Computed values

reaction SiH2I2* → SiH2I* + I* on Si-terminated MnP-type RhSi(011) (axes b < a < c) precovered with 8.2 I per nm², cell cross-section 1.58 nm^2; RPBE//rev-vdW-DF2 (remark: not checked against measurements; the layer rearranges into a higher form than its reference, and a lower one may exist; an adsorbed state may be short-lived); ΔE$_{r}$ (each adsorbed species calculated separately): 2.95 eV
amorphous indium gallium zinc oxide with an atomic ratio of In:Ga:Zn = 1:4:1, O atom (of a hydroxyl; neighbours Ga at 2.03 Å (which has 5 O), Ga at 2.06 Å (5 O), In at 2.49 Å (5 O); H at 0.983 Å; 0.98 Å from the defect) at interstitial H (charge -1; as a hydroxyl; nearest metals Ga at 2.4 Å, Ga at 2.5 Å, Ga at 2.6 Å, Ga at 3.0 Å and In at 3.1 Å); DFT (r2SCAN) (remark: not checked against measurements; a learned potential made the glass; metals trap two of the electrons, and in HSE06 such forms are almost never as stable as charge +1; without the cell's charged background, about 0.2 eV higher per unit of positive charge; with the core hole its sign may differ); initial-state O 1s core-level binding energy shift relative to the O average in the defect-free film: 0.85 eV; initial-state O 1s core-level shift (CLS) from the same atom's binding energy in the pristine structure: 1.11 eV